Calculated properties

At the TASK level, interstitial H near SiO<sub>2</sub>-covered polar faces of GaN (3.6 Å from interface 2 into the amorphous SiO<sub>2</sub> layer, N-polar GaN(000-1) in contact with a-SiO<sub>2</sub>, +1 charge state bonded to 1 O, -1 charge state bonded to 1 Ga) (remark: one site in one model; shallow levels aren't counted; includes a wider rearrangement of the stack) shows a stable defect charge at E<sub>F</sub> − E<sub>V</sub> = 0, with E<sub>V</sub> that of GaN of 1 e and a stable charge q at the GaN conduction-band edge Fermi level position of -1 e.